Calculated properties

PBEsol ΔSCF on r2SCAN+rVV10 geometries gives an F atom (bonded to Si; F-Si 1.59 Å; one of 2 alike) of intact adsorbed SiF4 on hydroxylated monoclinic HfO2(001), with 7.6 bridging OH per nm² (coverage 0.95 per nm²) (remark: its lab check passed, but had no case like this) a core-level F 1s binding energy (from the vacuum level of the adsorbate-free surface, calibrated to one measured line) of 691.21 eV.

r2SCAN+rVV10 on rescaled rev-vdW-DF2 geometries predicts that F(ads) on the (Si,Ti)-terminated (210) face of TiSi (axes b < c < a, 1.0 F atoms/nm², most stable site) (remark: the same calculation in rev-vdW-DF2 missed its lab check on pure metals) has an adsorption energy (F taken from gaseous HF minus ½ H2, negative if exothermic) of -1.57 eV.

PBEsol on HSE06 geometries gives the N–Mg complex (N_B–Mg_B) in hexagonal BN (at the measured lattice, charge 0, spin 1/2, about C1 symmetry, nucleus: N with 3 B at 1.43 to 1.44 Å, 2.87 Å from the atom with the most spin) an isotropic ¹⁴N hyperfine coupling a of 0.39 MHz, an axial ¹⁴N hyperfine coupling b (A∥ = a + 2b) of 1.92 MHz, a quadrupole coupling eQVzz/h of ¹⁴N of -0.38 MHz and a net spin on the atom (in its Voronoi cell) of 0.036 electrons.

PBEsol on HSE06 geometries predicts that Ga on Ge's site next to N on Ge's site in diamond-cubic Ge (Fd-3m) (at the measured lattice, charge -1, spin 1/2, about C3v symmetry, nucleus: Ga with 1 N at 2.14 Å and 3 Ge at 2.48 Å, part of the defect, 3.4 Å from the atom with the most spin) (remark: the cell is far too small for this state; sensitive to the k-mesh; rough, as it's sensitive to the k-mesh; the isotropic part lacks core polarization) has an isotropic ⁶⁹Ga hyperfine coupling a of -3.83 MHz and an axial ⁶⁹Ga hyperfine coupling b (A∥ = a + 2b) of 4.17 MHz.

HSE06 ΔSCF on r2SCAN geometries predicts that an O atom (of a hydroxyl; neighbours Ga at 1.93 Å (which has 4 O), Ga at 1.95 Å (4 O); H at 0.973 Å; 0.97 Å from the defect) at an O vacancy with two H 3.4 and 5.8 Å away (charge +2; as one H on metal and a hydroxyl; the missing O was bonded to 2 Ga and 1 Zn; the metals nearest to the vacant site are Ga at 1.7 Å, Ga at 2.0 Å, Zn at 2.2 Å, Ga at 3.3 Å and Zn at 3.4 Å) in amorphous GaZnO_x (Ga/Zn = 2/1) (remark: a learned potential made the glass; includes a lasting rearrangement of the glass; without the cell's charged background, about 0.2 eV higher per unit of positive charge) has a core-level O 1s binding-energy shift (relative to its element's mean in the defect-free film) of 2.22 eV.

r2SCAN ΔSCF on r2SCAN+rVV10 geometries predicts that an S atom (bonded to 4 F, and to 2 Ru of the surface) of intact adsorbed SF4 on Ru(0001), with a quarter layer of O in hcp hollows (2×2) (coverage 0.99 per nm²) (remark: not checked against measurements; at best metastable, as a reacted form is lower; a bond of the surface opens) has a core-level S 2p3/2 binding-energy shift (relative to S bonded to 4 F in gaseous SF4, after adding the adsorbate-free surface's work function) of -5.48 eV, an initial-state part of the S 2p3/2 shift (relative to S bonded to 4 F in gaseous SF4, after adding the adsorbate-free surface's work function) of -0.79 eV and a final-state (screening) part of the S 2p3/2 shift (relative to S bonded to 4 F in gaseous SF4, after adding the adsorbate-free surface's work function) of -4.69 eV.

LDA on r2SCAN+rVV10 geometries predicts that a shorted capacitor of polar (Pca21) Hf0.5Zr0.5O2 (001) between Si-ended CoSi2(001) electrodes (8 cation planes thick, ordered alloy, fluorite-type CoSi2 strained to fit the film, abrupt single-domain model, polarization counted from cubic fluorite, with 1/2 O removed for each outermost cation at its top interface, polarized away from the top interface) (remark: not checked against measurements; the electrode is strained by up to 5.1%) has an out-of-plane electric field in the film (negative if it opposes the polarization) of -0.7 MV/cm.

r2SCAN+rVV10 predicts that the etch step (*O)Si(OH)3 + H2O(g) + H2O(g) → *OH + H2O(g) + Si(OH)4(g) (H2O breaking the last Si-O back bond, with a second H2O as the proton's relay; once the site has reacted with 2 H2O) on Si₂N₂O (amorphous, surface groups per nm²: 1.7 NH₂, 3.4 OH, 3.4 NH) (reaction site: Si, initial bonds to O: 1.62, 1.62, 1.63 and 1.63 Å, bond broken: 1.62 Å, cell area: 1.18 nm²) (remark: one patch of a glass that a learned potential made; one site of one small amorphous model; the surface is metastable, as it has a lower form) has a highest occupied level of the slab (before the step, relative to vacuum) of -5.84 eV, a lowest unoccupied level of the slab (before the step, relative to vacuum) of -1.36 eV, a change in the cell's outward dipole (at the transition state, from the surface before the step) of 0.01 e Å and a Hirshfeld charge of the reacting Si atom (at the transition state) of 0.51 e.

PBEsol (partly with r2SCAN force constants) + T-matrix and Boltzmann transport predicts that a S atom occupying a Sb lattice site (S_Sb) in zinc-blende GaSb (F-43m, no. 216) (net charge +1 per defect, number density 1 x 10^20/cm^3, scattering by free charge carriers excluded) (remark: the same calculation in r2SCAN missed its lab check on dopants that give free carriers; the defect's scattering is probably a little low; the host's gap nearly or wholly closes in this functional) has a lattice thermal conductivity at 300 K (free paths limited by boundaries to 20 nm) of 3.40 W/(m K), a lattice thermal conductivity at 300 K (free paths limited by boundaries to 100 nm) of 6.98 W/(m K) and a lattice thermal conductivity at 300 K (free paths limited by boundaries to 1000 nm) of 13.9 W/(m K).

DFT (r2SCAN) predicts that ZnO (P63mc) at a doping level of 2.6×10²¹ cm⁻³ (6.25% substitution of Zn by Mo) (q = 0 dopants in a periodic supercell, undoped-host r2SCAN lattice parameters, site symmetry Cs, scalar-relativistic) (remark: the same calculation in HSE06 missed its lab check; another form is close in energy, and other methods may prefer it) has an optical effective mass along c (undoped host with as many electrons in rigid bands) of 0.570 m_e and an optical effective mass perpendicular to c (undoped host with as many electrons in rigid bands) of 0.592 m_e.

binary-encounter-Bethe (BEB) theory on G0W0 levels//ωB97X-D3(BJ) gives gaseous Mg(OAc) (name: (acetato)magnesium) (remark: not checked against measurements) an electron energy at the peak of the ionization cross section of 74 eV.

binary-encounter-Bethe (BEB) theory on G0W0 levels//ωB97X-D3(BJ) predicts that gaseous MnOCl (name: chlorooxomanganese) (remark: not checked against measurements; spin-contaminated) has a total electron-impact ionization cross section at 12 eV of 0.105 Å², a total electron-impact ionization cross section at 15 eV of 1.16 Å², a total electron-impact ionization cross section at 20 eV of 3.06 Å², a total electron-impact ionization cross section at 30 eV of 5.56 Å², a total electron-impact ionization cross section at 50 eV of 7.74 Å² and a total electron-impact ionization cross section at 70 eV of 8.33 Å².

RPBE//rev-vdW-DF2 gives the dissociation of adsorbed CH₃CH(CH₃)OH into adsorbed CH₃CH(CH₃)O and H on the Rh(111) surface precovered with 1.9 MeCp ligands per nm² (slab area 1.57 × 10⁻¹⁴ cm² per cell) (remark: the reactant is unbound in this method, so this means little) an activation barrier from the adsorbed reactant of 0.82 eV.

ωB97X-D3(BJ) gives gaseous Ni(CH3N(CH3)NH)(tmeda)Cl (tmeda: tetramethylethylenediamine) (remark: a ground state's spin is unsure) a dipole moment of 6.57 D.

r2SCAN+rVV10 gives a surface Al atom (bonded to 5 O, and to O of the adsorbate; 1.6 Å below the adsorbate-free surface's top heavy atom) beside intact adsorbed acetylacetone (enol) on hydroxylated α-Al₂O₃(1-102) surface with 4.1 terminal and 4.1 bridging OH groups per nm² (coverage = 0.82/nm2) (remark: at best metastable, as a reacted form is lower) a shortest bond length Al-O of 1.79 Å, a longest bond length Al-O of 2.00 Å and a bond length Al-O (to the adsorbate) of 1.86 Å.

r2SCAN+rVV10//rev-vdW-DF2 gives Al(iPrNC(CH3)NiPr)(CH₃)₂ on Al-terminated Ni₂Al₃(10-11) (iPr-amd: N,N'-diisopropylacetamidinate) (remark: the same calculation in rev-vdW-DF2 missed its lab check on binding energies; some starts fell apart, so it may be short-lived) a harmonic free energy of adsorption at 10 Pa (200 °C) of -0.14 eV, a harmonic free energy of adsorption at 10 Pa (300 °C) of 0.22 eV and a harmonic free energy of adsorption at 10 Pa (400 °C) of 0.58 eV.

ωB97M(2) with measured sublimation enthalpies and rev-vdW-DF2's formation energy of the solid gives the reaction 2 Ni(iPr-dad)2(g) + 3/2 SiHCl3(g) → Ni2Si(s) + 2 iPr-dad(g) + 1/2 SiCl4(g) + 2 CH3CHCH2(g) + 2 CH2CCH2(g) + 4 HCN(g) + 7/2 H2(g) + 5/2 HCl(g) (iPr-dad: 1,4-diisopropyl-1,4-diazabutadiene) (remark: the same calculation in ωB97M-V missed its lab check) a reaction enthalpy at 298 K of 10.91 eV.

DFT (PBEsol) gives zinc blende AlN with Sr on 12.5% of the cation sites and Sn on 12.5% of the cation sites (stress-free, one quasi-random Al36Sr6Sn6N48 cell) (remark: not checked against measurements) a lattice constant a of 4.581 Å.

r2SCAN+rVV10 predicts that the reaction Co(hfac)2* → Co(hfac)2(g) at the added Co atom (originally bonded to 3 Co) on Co(0001) slab with an adatom (periodic surface cell, 1.31 nm² in area) (remark: not checked against measurements; another spin state is close in energy; crowded by its periodic images) has a desorption energy of the etch product of 4.26 eV.

HSE06 ΔSCF on r2SCAN+rVV10 geometries predicts that a surface N atom (bonded to 2 H and Al, and to Al of the adsorbate; donating 2 H bonds to N; 0.1 Å above the adsorbate-free surface's top heavy atom) beside intact adsorbed AlMe3 on AlN(10-10), with one NH2 on each top Al and one H on each top N (coverage 1.08 per nm²) (remark: its lab check passed, but had no case like this) has a core-level N 1s binding energy (from the vacuum level of the adsorbate-free surface, calibrated to one measured line) of 402.81 eV and a core-level N 1s binding-energy shift (relative to the substrate's own line) of 1.87 eV.

hybrid DFT (HSE06) predicts that an added F atom (bonded to 1 Si at 1.63 Å and 1 Hf at 2.34 Å with an angle of 124°; 0.1 Å into the amorphous HfO2 from the interface) at an O vacancy with added 2 F (charge 0; 0.5 Å into the amorphous HfO2 from the interface) in a stack of non-crystalline HfO₂ layer over a non-crystalline SiO₂ underlayer (remark: one small model of the interface; includes a wider rearrangement of the stack) has an intrinsic-atomic-orbital (IAO) charge of F (ground state) of -0.49 e.

LC-ωPBE-D3(BJ)/SMD//B3LYP-D4 gives the reaction of H₃PO₄ with GaF₂(H₂O)–OGa(OH)₂(H₂O) (model compound for Ga₂O₃) that cleaves the Ga–O linkage in aqueous solution (microsolvated by 3 extra waters, 1 mol/L etchant, metal binds the entering ligand first) (remark: this method missed its lab check; includes the metal's uptake of water; the metal may hold too few waters; forms with a further bridge, which can be much lower, were left out) a Gibbs energy of the reactant complex relative to the separated reactants (25 °C) of -32.9 kJ/mol, a Gibbs energy of the first transition state relative to the separated reactants (Ga-O forms, 25 °C) of -5.1 kJ/mol, a Gibbs energy of the intermediate relative to the separated reactants (with the bond whole and a new group other than water on the metal, 25 °C) of -48.5 kJ/mol, a Gibbs energy of the second transition state relative to the separated reactants (Ga-O breaks, 25 °C) of -16.1 kJ/mol and a Gibbs energy of the product complex relative to the separated reactants (25 °C) of -43.1 kJ/mol.

hybrid DFT (HSE06) gives Fe on Ga's site next to Mg on Ga's site in β-Ga2O3 (C2/m) (charge -1, spin 5/2, on the Ga site with 6 O at a mean 2.00 Å and the Ga site with 6 O at a mean 2.00 Å, about C1 symmetry, nucleus: O with 2 Ga at 1.83 to 1.93 Å and 1 Fe at 1.99 Å, 1.99 Å from the atom with the most spin) a principal ¹⁷O hyperfine value (smallest in size) of -9.35 MHz, a principal ¹⁷O hyperfine value (middle in size) of -11.6 MHz, a principal ¹⁷O hyperfine value (largest in size) of -18.0 MHz and a core-polarization part of the isotropic ¹⁷O hyperfine coupling of 3.01 MHz.

DFT (PBEsol) gives the band of the Hf-O stretch of OH bonded to Hf (mixed with the motion of the slab's own bonds; the highest in wavenumber of 3 such; one mode per cell) at the reacting site before the step Hf-O-H* + InMe3 → Hf-O-InMe2* + CH4 (earlier: HfCl4 binds at O-H and loses Cl as HCl, then H2O replaces the grafted group's Cl with OH, releasing HCl (three times)) on (101)-oriented alpha-cristobalite SiO₂ with 4.9 Q3 Si-OH surface sites per nm² (computational cell 1.6 nm² in area) (remark: not checked against measurements; less sure, as it couples to atoms that were held; rough, from few k-points) an infrared intensity (per cell, summed over both in-plane directions) of 100 km/mol.